compound; space group; case; functional; remark; result
monoclinic NbAl₆; C2/m; uniaxial [001] strain of -0.8%; HSE06 hybrid DFT; -; "DOS within ~0.2 eV of EF 0.327 states/eV per atom; strain energy Es 0.636 meV atom⁻¹; tension-positive uniaxial stress -1.347 GPa"
Hf3CoNi2Si3; P3m1; -; DFT-LDA; doubtful: the average over energy may be far from the value at the Fermi level itself, and can even change the other way; DOS within ~0.2 eV of EF 0.584 states/eV per atom
orthorhombic Sc₂Co₂Zn; Immm; -; r2SCAN meta-GGA; -; DOS within ~0.2 eV of EF 0.660 states/eV per atom
tetragonal Hf₄WCN₄; I4mm; -; MS0; -; DOS within ~0.2 eV of EF 0.327 states/eV per atom
trigonal Ti₆O; P3̄1m; uniaxial [0001] strain of -1%; r2SCAN+rVV10; -; DOS within ~0.2 eV of EF 0.665 states/eV per atom
tetragonal LiTiPb₂O₆; I4/m; -; v2-sregTM; -; DOS within ~0.2 eV of EF 0.305 states/eV per atom
ZrAl3-type Pd₃In; -; -; DFT-LDA; doubtful: the average over energy may be far from the value at the Fermi level itself, and can even change the other way; DOS within ~0.2 eV of EF 0.443 states/eV per atom
hexagonal YSe; P6₃mc; -; DFT (PBEsol); -; "DOS within ~0.2 eV of EF 1.720 states/eV per atom; average electron speed at the Fermi level 1.651 10⁵ m/s; total energy with respect to the NaCl-type structure 582.6 meV atom⁻¹"
HfZrSnSe6; P3m1; -; optB88-vdW; -; DOS within ~0.2 eV of EF 0.392 states/eV per atom
cubic Al₃GeN; Pm3̄m; under 12 GPa pressure; rev-vdW-DF2; -; DOS within ~0.2 eV of EF 0.212 states/eV per atom
WGaP; C2; -; MS2; -; DOS within ~0.2 eV of EF 0.278 states/eV per atom
orthorhombic RuPt₄NiSi₄; Amm2; uniaxial [100] strain of +0.5%; r2SCAN meta-GGA; -; "DOS within ~0.2 eV of EF 0.461 states/eV per atom; strain energy Es 0.256 meV atom⁻¹; tension-positive uniaxial stress 1.070 GPa"
PuGe; Pnma; -; HSE12; -; "DOS within ~0.2 eV of EF 0.262 states/eV per atom; spin polarization near the Fermi level 6.41 %; maximum local spin moment 5.019 Bohr magnetons"
tetragonal MoCo₄Al₅; P4/mmm; -; r2SCAN meta-GGA; doubtful: the cells may be in different spin or electronic states, so their differences needn't come from the stated change; DOS within ~0.2 eV of EF 0.558 states/eV per atom
MnGa2; P4/mmm; -; WC; -; "DOS within ~0.2 eV of EF 0.447 states/eV per atom; average electron speed at the Fermi level 4.214 10⁵ m/s; spin polarization near the Fermi level -2.81 %; maximum local spin moment 1.644 Bohr magnetons"
HfZrIr2Co2In2; P-4m2; -; LDA (VWN); -; "DOS within ~0.2 eV of EF 0.615 states/eV per atom; spin polarization near the Fermi level 5.96 %; maximum local spin moment 0.774 Bohr magnetons"